Within PBEsol on HSE06 geometries, Cd at an interstitial site (Cd<sub>i</sub>) in diamond cubic Si (Fd-3m) (charge +1, spin 1/2, about Td symmetry, nucleus: Si with 4 Si at 2.36 Å, 7.08 Å from the atom with the most spin, mean of 4 alike) (remark: this charge is never the stable one; probably depends on the cell's size) is found to have an integrated spin magnetization in the atom's Voronoi volume of 0.002 electrons.